First-principles data

At the rVV10 level, AcSbOSe2 in P4/nmm (remark: without LO-TO splitting) shows an ω_max(Γ) of 433 1/cm.
According to PET-OMat-S (machine-learned potential), monoclinic Au6Cu5In in P2/m (remark: without LO-TO splitting) has an ω_max(Γ) of 185 1/cm.